Task: estimate the DFT (r2SCAN) result for Co4Cu3Fe (space group Pmmm, No. 47).
Answer: total magnetic moment per atom 1.3 μB per atom

Task: estimate the mBEEF result for a 2D sheet of Br6CuRu (space group C2/m, No. 12) (number of layers: 1).
Answer: total magnetic moment per atom 0.4 μB per atom

Q: What does hybrid DFT (HSE06) give for Al5Co6Ge(010) (space group Cmmm, No. 65) (6.0 Å thick)?
A: The total magnetic moment per atom is 0.6 μB per atom.

Task: estimate the DFT (r2SCAN) result for Ti2Au3 (space group I4/mmm).
Answer: total magnetic moment per atom 0.4 μB per atom

Task: estimate the hybrid DFT (HSE06) result for GdO4V(001) (space group I41/a, No. 88) (5.6 Å thick).
Answer: total magnetic moment per atom 1.2 μB per atom

Q: What does mBEEF give for O2SSm2 (space group P-3m1, No. 164)?
A: The total magnetic moment per atom is 2.0 μB per atom.

Task: estimate the BEEF-vdW result for a sheet of CrGe2F6 (space group P-1) (2 layers).
Answer: total magnetic moment per atom 0.4 μB per atom

Q: What does DFT (r2SCAN) give for NdSbTe (space group P4/nmm, No. 129)?
A: The total magnetic moment per atom is 1.0 μB per atom.

Task: estimate the DFT (r2SCAN) result for Ba3MnN3(0001) (space group P63/m, No. 176) (10.9 Å thick) (remark: doubtful).
Answer: total magnetic moment per atom 0.1 μB per atom

Task: estimate the optPBE-vdW result for epsilon-Fe3Ge(10-11) (9.0 Å thick).
Answer: total magnetic moment per atom 1.6 μB per atom

Task: estimate the DFT (LDA) result for the (110) surface of Ba2CaFeO6 (space group Fm-3m) (8.7 Å film).
Answer: total magnetic moment per atom 0.4 μB per atom

Task: estimate the DFT (PBEsol) result for a (110) slab of Mg2Ni2Sc3 (around 11 Å in thickness, indices relative to the ordered structure's axes, outermost Mg exchanged for In).
Answer: total magnetic moment per atom 0.0 μB per atom